the reaction 7 Al(C2H5)3(g) + [NiCl2]2(g) → Ni2Al3(s) + 4 Al(C2H5)2Cl(g) + 13 C2H4(g) + 13/2 H2(g) was studied in RPBE//rev-vdW-DF2 (remark: this method missed its lab check, putting depositions too far uphill), where its reaction energy from total electronic energies equals 1.13 eV, its ΔG_rxn (200 °C, each gas at 1 bar) equals -9.74 eV, its ΔG_rxn (300 °C, each gas at 1 bar) equals -11.63 eV and its ΔG_rxn (400 °C, each gas at 1 bar) equals -13.51 eV.
the reaction Rh(acac)(cod)(g) + 67/2 O3(g) → Rh(s) + 13 CO2(g) + 67/2 O2(g) + 19/2 H2O(g) (acac: acetylacetonate, cod: 1,5-cyclooctadiene) was studied in rev-vdW-DF2 (remark: this method missed its lab check, putting depositions too far uphill), where its reaction energy from total electronic energies equals -112.98 eV, its ΔG_rxn (200 °C, each gas at 1 bar) equals -127.60 eV, its ΔG_rxn (300 °C, each gas at 1 bar) equals -130.74 eV and its ΔG_rxn (400 °C, each gas at 1 bar) equals -133.81 eV.
the reaction WO2Cl2(g) + 3/2 N2H4(g) → W(s) + 3/2 N2(g) + 2 HCl(g) + 2 H2O(g) was studied in optB88-vdW//rev-vdW-DF2 (remark: this method missed its lab check, putting depositions too far uphill), where its reaction energy from total electronic energies equals 0.64 eV, its ΔG_rxn (200 °C, each gas at 1 bar) equals -1.64 eV, its ΔG_rxn (300 °C, each gas at 1 bar) equals -2.04 eV and its ΔG_rxn (400 °C, each gas at 1 bar) equals -2.44 eV.
Within r2SCAN+rVV10//rev-vdW-DF2, the reaction Co(CO)3(NO)(g) + 4 SiH3Cl(g) → CoSi2(s) + 2 SiCl2(g) + 3 CO(g) + 6 H2(g) + NO(g) (remark: this method missed its lab check, putting depositions too far uphill) is found to have a reaction energy from total electronic energies of 5.32 eV, a ΔG_rxn (200 °C, each gas at 1 bar) of 0.71 eV, a ΔG_rxn (300 °C, each gas at 1 bar) of -0.15 eV and a ΔG_rxn (400 °C, each gas at 1 bar) of -1.01 eV.